{"compound": "Rb3PbCr2Br9", "space_group": "Cm", "method": "r2SCAN+U+rVV10 shifted to the HSE06 gap", "calculated absorption threshold measured from the band-gap energy [eV]": 0.08, "direct absorption edge (α = 10 μm⁻¹) [eV]": 2.12, "direct absorption coefficient at 589 nm [per μm]": 9.4, "maximum theoretical PV efficiency for a 0.5-micrometer-thick absorber (direct absorption only) [%]": 23.3}
{"compound": "BaTiPdAs2", "space_group": "I-4m2", "method": "r2SCAN shifted to the HSE06 gap", "calculated absorption threshold measured from the band-gap energy [eV]": 0.12, "direct absorption edge (α = 10 μm⁻¹) [eV]": 0.92, "direct absorption coefficient at 589 nm [per μm]": 36, "maximum theoretical PV efficiency for a 0.5-micrometer-thick absorber (direct absorption only) [%]": 8.5}
{"compound": "monoclinic AgCoCl4", "space_group": "P2/c", "method": "r2SCAN+U+rVV10 shifted to the HSE06 gap", "calculated absorption threshold measured from the band-gap energy [eV]": 0.09, "direct absorption edge (α = 10 μm⁻¹) [eV]": 1.57, "direct absorption coefficient at 589 nm [per μm]": 7.4, "maximum theoretical PV efficiency for a 0.5-micrometer-thick absorber (direct absorption only) [%]": 30.4}
{"compound": "monoclinic Na2PbVCl8", "space_group": "P2/m", "method": "r2SCAN+U+rVV10 shifted to the HSE06 gap", "calculated absorption threshold measured from the band-gap energy [eV]": 0.01, "direct absorption edge (α = 10 μm⁻¹) [eV]": 0.77, "direct absorption coefficient at 589 nm [per μm]": 6.5, "maximum theoretical PV efficiency for a 0.5-micrometer-thick absorber (direct absorption only) [%]": 24.2}
{"compound": "AgCuBrCl2", "space_group": "P-1", "method": "r2SCAN+rVV10 shifted to the HSE06 gap", "calculated absorption threshold measured from the band-gap energy [eV]": 0.01, "direct absorption edge (α = 10 μm⁻¹) [eV]": 2.11, "maximum theoretical PV efficiency for a 0.5-micrometer-thick absorber (direct absorption only) [%]": 21.8}
{"compound": "orthorhombic RbLa2CuSe3S", "space_group": "Cmcm", "method": "r2SCAN+rVV10 shifted to the HSE06 gap", "calculated absorption threshold measured from the band-gap energy [eV]": 0.95, "direct absorption edge (α = 10 μm⁻¹) [eV]": 3.19, "direct absorption coefficient at 589 nm [per μm]": 0.49, "maximum theoretical PV efficiency for a 0.5-micrometer-thick absorber (direct absorption only) [%]": 11.5}
{"compound": "rhombohedral RbGdTeSe", "space_group": "R3m", "method": "r2SCAN+rVV10 shifted to the HSE06 gap", "calculated absorption threshold measured from the band-gap energy [eV]": 0.34, "direct absorption edge (α = 10 μm⁻¹) [eV]": 2.87, "direct absorption coefficient at 589 nm [per μm]": 0.00, "maximum theoretical PV efficiency for a 0.5-micrometer-thick absorber (direct absorption only) [%]": 12.3}
{"compound": "Hg2PuCl8", "space_group": "P-1", "method": "r2SCAN+rVV10 shifted to the HSE06 gap", "calculated absorption threshold measured from the band-gap energy [eV]": 0.16, "direct absorption edge (α = 10 μm⁻¹) [eV]": 4.46, "direct absorption coefficient at 589 nm [per μm]": 0.00, "maximum theoretical PV efficiency for a 0.5-micrometer-thick absorber (direct absorption only) [%]": 14.3}